Task: estimate the vdW-DF-cx result for Cd2Ge2AsP3 in C2 (+1% uniaxial strain along [100]).
Answer: energy difference ΔE with respect to the unstrained lattice 0.521 meV per atom and σ (uniaxial, tension positive) 0.714 GPa